Calculated properties

Crystal & System & Functional & Remark & Result \\
\hline
gas-phase reaction AlBr3(PMe3) → AlBr3 + PMe3 & - & PBE0-D3(BJ) & - & Al-P bond length to the leaving ligand in the reactant 2.395 Å; summed Wiberg-Mayer bond order to the departing ligand 0.62; relaxed force constant (1/compliance constant) of the scissile bond 124 N/m; net Bader charge on the leaving group in the reactant 0.08 e; electronic dissociation energy to frozen fragments 224 kJ mol⁻¹ \\
β-gallium sesquioxide & C_i, net magnetization 1 μB (q = -1), 0 μB (q = -2) & r2SCAN + one-dimensional multiphonon theory with HSE06 coupling & the host also self-traps holes; from an extrapolated curve; other routes probably dominate; such values missed their lab check badly, and real capture can be far faster & direct MPE hole capture cross section at 300 K (initial charge -2) 2.3e-21 cm² \\
corundum (aluminum(III) oxide) & Ga_Al, charge +1, spin 1/2, about C1 symmetry, nucleus: O with 4 Al at 1.89 to 2.08 Å, 2.4 Å from the atom with the most spin & HSE06 & - & ¹⁷O principal hyperfine coupling constant (smallest in magnitude) 14.4 MHz; ¹⁷O HFC principal value Aii (second largest in magnitude) 14.5 MHz; largest-magnitude principal value of the ¹⁷O hyperfine tensor -134 MHz; core spin-polarisation contribution to A_iso(¹⁷O) 41.6 MHz \\
gas-phase reaction Si(OMe)3(dmae) → Si(OMe)3 + dmae & dmae: 2-dimethylaminoethoxo & CCSD(T)//PBE0-D3(BJ) & not checked against measurements & BDE at 298 K 529.7 kJ mol⁻¹ \\
unmodified ruthenium (0001) & ordered monolayer of the phosphonic acid C6H7O3P (R-PO(OH)2 → RPO3* + H2, R = phenyl), molecular coverage 4.54 nm⁻², 2 per periodic cell & rev-vdW-DF2 & this kind of calculation missed its lab check; such tilts were far too large & tail tilt ⟨θ⟩ from the surface normal 1 ° \\
vapor-phase elimination of atomic H from SnH3F to give SnH2F & - & r2SCAN-D4//ωB97X-D3(BJ) & not checked against measurements & dissociation energy at 0 K 3.05 eV \\
isolated neutral In–I atom pair & lowest state found, impact parameter b = 0, vs. Ecm & scalar-relativistic ωB97M-V & not checked against measurements & minimum interatomic separation R_min in a collision at 1000 eV 0.736 Å; minimum interatomic separation R_min in a collision at 3000 eV 0.530 Å \\
adsorbed Al(N(CH3)2)I on Al3Sc(111) with mixed Al/Sc termination & - & rev-vdW-DF2 & - & nearest-neighbour distance from adsorbate Al to surface Al 2.63 Å; nearest-neighbour Al_ads–Sc_surf distance 2.84 Å; nearest-neighbour N_ads–Sc_surf distance 2.36 Å; d(Al–N) in the adsorbate 1.90 Å; d(C–N) in the adsorbate 1.48 Å; d(Al–I) in the adsorbate 2.52 Å \\
the aqueous cleavage of the Si-Si bond of Si(OH)3-SiH3 (a cluster model of silicon) by HF2⁻ & 2 further explicit waters, etchant at 1 mol/L, associative path & ωB97M-V/C-PCM//B3LYP-D4 & this method missed its lab check & activation free energy at 25 °C (largest rise from the reactants or any earlier minimum) 43.8 kJ mol⁻¹; common logarithm of the transition-state theory (TST) rate per bond per second in 1 molar etchant at 25 °C 5.1 \\
the gas-phase dissociation Ta(NtBu)(OH) → Ta(OH) + NtBu & - & ωB97M-V//ωB97X-D3(BJ) & not checked against measurements; spin-contaminated & dissociation energy at 0 K 5.96 eV \\
Si_P in free-standing monolayer phosphorene & - & HSE06 & such sites, shapes and spins missed their lab check & net spin polarization N_↑ − N_↓ in the -1 charge state 0.0 μB; d_min(Si–P) in charge state -1 2.29 Å; net Bader charge of Si in the -1 charge state 1.17 e \\
gas-phase dissociative electron attachment e⁻ + SiMe2(NC4H8) → SiMe2⁻ + NC4H8 & ligand: pyrrolidino & ωB97M-V//ωB97X-D3(BJ) & not checked against measurements & thermochemical reaction threshold ΔE(0 K) 2.42 eV \\